DFT results

Within PET-OMat-S (machine-learned potential), YCrFeCoC in Pmmm (-1.5% equibiaxial strain in (001)) is found to have an elastic strain energy of 5.096 meV atom⁻¹ and an average in-plane stress (σxx + σyy)/2 (tensile > 0) of -4.502 GPa.
ordered Sc0.75In0.25N in Pm-3m (+2% equibiaxial strain in (001)) was studied in PET-OMat-S (machine-learned potential), where its elastic strain energy equals 10.06 meV atom⁻¹ and its average in-plane stress (σxx + σyy)/2 (tensile > 0) equals 6.468 GPa.
Within r²SCAN+D3(BJ), 1T-HfSe2 (+4.5% [1-100] uniaxial strain, lateral dimensions fixed) (remark: doubtful: two programs disagree under rev-vdW-DF2) is found to have an elastic strain energy of 18.64 meV atom⁻¹.
Within Stillinger-Weber (force field), ordered Cd0.5Hg0.25Zn0.25Te in Cm (shear strain of +1.5% between the [001] and [010] directions) is found to have an elastic strain energy of 0.441 meV atom⁻¹ and a shear stress σs of 0.292 GPa.
Within PBEsol, CrIr3 in P63/mmc (+1.5% uniaxial deformation along [0001]) is found to have an elastic strain energy of 5.315 meV atom⁻¹ and a uniaxial tensile stress (negative in compression) of 8.384 GPa.
Mn2AlB2 MAB phase (-1.2% equibiaxial strain in (100)) was studied in HISS (remark: doubtful), where its elastic strain energy equals 3.520 meV atom⁻¹ and its average in-plane stress (σxx + σyy)/2 (tensile > 0) equals -4.547 GPa.
Within PET-OMat-S (machine-learned potential), GdH3 in P63/mmc (-1% biaxial strain in the (0001) plane) is found to have an elastic strain energy of 1.525 meV atom⁻¹ and an average in-plane stress (σxx + σyy)/2 (tensile > 0) of -2.482 GPa.
Within EAM (force field), Co7Ni2Cu in P3m1 (-2.4% uniaxial deformation along [0001]) is found to have an elastic strain energy of 5.483 meV atom⁻¹ and a uniaxial tensile stress (negative in compression) of -6.516 GPa.
UPtSn in P-62m (+1.5% uniaxial deformation along [1-100]) was studied in PET-OMat-S (machine-learned potential), where its elastic strain energy equals 1.145 meV atom⁻¹ and its uniaxial tensile stress (negative in compression) equals 1.117 GPa.
Within PBEsol, BaCuSb in P63/mmc (+0.5% biaxial strain in the (10-10) plane) is found to have an elastic strain energy of 0.379 meV atom⁻¹ and an average in-plane stress (σxx + σyy)/2 (tensile > 0) of 0.451 GPa.
Within PET-OMat-S (machine-learned potential), Cd2Ga2O5 in R3m (+5.4% shear strain between [0001] and [11-20]) is found to have an elastic strain energy of 3.096 meV atom⁻¹ and a shear stress σs of 1.297 GPa.
C6H4ClNO in P21 (-1% equibiaxial strain in (100)) was studied in rVV10, where its elastic strain energy equals 0.134 meV atom⁻¹ and its average in-plane stress (σxx + σyy)/2 (tensile > 0) equals -0.206 GPa.
Within r2SCAN, ordered Cd0.6Zn0.4Te in Cm (-0.8% equibiaxial strain in (100)) is found to have an elastic strain energy of 1.094 meV atom⁻¹ and an average in-plane stress (σxx + σyy)/2 (tensile > 0) of -0.588 GPa.
In5GaP6 in P3m1 (+2% biaxial strain in the (0001) plane) was studied in GFN1-xTB (tight binding), where its elastic strain energy equals 7.996 meV atom⁻¹ and its average in-plane stress (σxx + σyy)/2 (tensile > 0) equals 2.428 GPa.
Within SevenNet-0+D3(BJ) (machine-learned potential), thiogallate-type CdAl2Se4 (+1.6% equibiaxial strain in (001)) is found to have an elastic strain energy of 1.628 meV atom⁻¹ and an average in-plane stress (σxx + σyy)/2 (tensile > 0) of 0.630 GPa.
Within EAM (force field), Pt5Ag in P4/mmm (+0.8% equibiaxial strain in (100)) is found to have an elastic strain energy of 1.626 meV atom⁻¹ and an average in-plane stress (σxx + σyy)/2 (tensile > 0) of 2.102 GPa.
Co2Cu5Ni5 in C2/m (+1.5% biaxial strain in the (001) plane, other dimensions held) was studied in PET-OMat-S (machine-learned potential), where its elastic strain energy equals 5.738 meV atom⁻¹ and its average in-plane stress (σxx + σyy)/2 (tensile > 0) equals 5.285 GPa.
BaAu in Pnma (+1.5% [010] uniaxial strain, lateral dimensions fixed) was studied in PET-MAD-S 1.6 (machine-learned potential), where its elastic strain energy equals 1.130 meV atom⁻¹ and its uniaxial tensile stress (negative in compression) equals 0.728 GPa.
Within MACE-MPA-0+D3(BJ) (machine-learned potential), ordered Sc0.2Al0.4Ga0.4N in I-4m2 (+0.5% equibiaxial strain in (001)) is found to have an elastic strain energy of 0.334 meV atom⁻¹ and an average in-plane stress (σxx + σyy)/2 (tensile > 0) of 0.918 GPa.
FePd4Zn in P4/mmm (shear strain of +1.2% between the [110] and [001] directions) was studied in PET-OMat-S (machine-learned potential) (remark: not the ground state), where its elastic strain energy equals 0.519 meV atom⁻¹ and its shear stress σs equals 0.954 GPa.
Within PBEsol, ordered Cd0.25Hg0.75S in P-43m (+3% equibiaxial strain in (110)) is found to have an elastic strain energy of 11.83 meV atom⁻¹ and an average in-plane stress (σxx + σyy)/2 (tensile > 0) of 2.584 GPa.
ordered Ba0.75Sr0.25Mg in P4/mmm (+1.5% uniaxial deformation along [001]) was studied in LDA (remark: doubtful), where its elastic strain energy equals 0.372 meV atom⁻¹.
CdHgSSe in Ima2 (+1% biaxial strain in the (001) plane) was studied in Stillinger-Weber (force field), where its elastic strain energy equals 1.440 meV atom⁻¹ and its average in-plane stress (σxx + σyy)/2 (tensile > 0) equals 0.865 GPa.
Within HSE06, Ti2Sn in P63/mmc (shear strain of +3.6% between the [1-100] and [0001] directions) is found to have an elastic strain energy of 4.740 meV atom⁻¹ and a shear stress σs of 2.260 GPa.
Within r2SCAN, Pb6CdSTe6 in R3m (+1% biaxial strain in the (0001) plane, other dimensions held) is found to have an elastic strain energy of 1.928 meV atom⁻¹ and an average in-plane stress (σxx + σyy)/2 (tensile > 0) of 0.982 GPa.
Within r2SCAN, D019 Ti3Sn (+1.5% [0001] uniaxial strain, lateral dimensions fixed) is found to have an elastic strain energy of 2.277 meV atom⁻¹ and a uniaxial tensile stress (negative in compression) of 3.347 GPa.
Within PET-MAD-S 1.6 (machine-learned potential), TiMo3N4 in P2/m (+1.5% equibiaxial strain in (001)) is found to have an elastic strain energy of 5.781 meV atom⁻¹ and an average in-plane stress (σxx + σyy)/2 (tensile > 0) of 6.209 GPa.
Within r2SCAN, TiNb11 in Cmmm (-2% uniaxial strain along [100]) (remark: doubtful: the k-mesh, or the interpolation on it, may be too coarse) is found to have an elastic strain energy of 2.180 meV atom⁻¹ and a uniaxial tensile stress (negative in compression) of -1.224 GPa.
Within r2SCAN, WAlO4 in C2/m (+2% equibiaxial strain in (100)) is found to have an elastic strain energy of 10.18 meV atom⁻¹ and an average in-plane stress (σxx + σyy)/2 (tensile > 0) of 8.388 GPa.
Within PET-OMAD-S (machine-learned potential), HfNiGe2 in Pmn21 (-3% equibiaxial strain in (100)) is found to have an elastic strain energy of 13.34 meV atom⁻¹ and an average in-plane stress (σxx + σyy)/2 (tensile > 0) of -4.867 GPa.
ZrPtSi in Pnma (+1.2% uniaxial deformation along [100]) was studied in MACE-MPA-0 (machine-learned potential), where its elastic strain energy equals 1.426 meV atom⁻¹ and its uniaxial tensile stress (negative in compression) equals 2.291 GPa.
Fe3Ir3Co8 in Cmmm (+1.5% uniaxial strain along [010]) was studied in MACE-MPA-0 (machine-learned potential), where its elastic strain energy equals 1.346 meV atom⁻¹ and its uniaxial tensile stress (negative in compression) equals 2.438 GPa.